First-principles data

[transition-state theory on rev-vdW-DF2//r2SCAN+rVV10] am-SiO2 with 4.1 F per nm² of surface, ligand transfer F* + HI → I* + HF, which hands I to a top Si atom (originally bonded to 3 O and 1 F), surface unit cell of 1.45 nm² (remark: r2SCAN+rVV10 missed its lab check on barriers; one patch of a glass that a learned potential made; the surface is metastable, as it has a lower form): lg(r/s⁻¹) per free surface site at 150 °C, starting from the gas at a pressure of 1 Torr = -17.4, lg(r/s⁻¹) per free surface site at 250 °C, starting from the gas at a pressure of 1 Torr = -13.6, lg(r/s⁻¹) per free surface site at 350 °C, starting from the gas at a pressure of 1 Torr = -11.0, log10 of the kinetic constant in s⁻¹ for the adsorbed molecule passing over the barrier at 150 °C = -9.8, log10 of the kinetic constant in s⁻¹ for the adsorbed molecule passing over the barrier at 250 °C = -5.7, log10 of the kinetic constant in s⁻¹ for the adsorbed molecule passing over the barrier at 350 °C = -2.9